Calculated properties

formula  symmetry  system  functional  average DOS within approximately ±0.4 eV of the Fermi level [states/eV per atom]
Sn  Pm3̄m  initialized in Pm-3m symmetry  DFT (r2SCAN)  0.546